Calculations on the band of the symmetric C-H stretch of CH2 bonded to two C (one mode per cell) at the reacting site before the step O-Ru(EtCp)* + N2H4 → O-Ru(NHNH2)* + EtCpH (earlier: Ru(EtCp)(dmpd) binds at O-H and loses dmpd as Hdmpd; dmpd = 2,4-dimethylpentadienyl) on low-cristobalite SiO2(101) (single-silanol coverage: 4.9 nm⁻²) (1.6 nm² surface cell) with r2SCAN+rVV10 (remark: such values missed their lab check in r2SCAN+rVV10) yield a ν̃_harm of 2990 cm⁻¹, an anharmonic wavenumber estimated from a Morse potential of 2861 cm⁻¹ and a ν̃_harm with H replaced by ²H of 2178 cm⁻¹.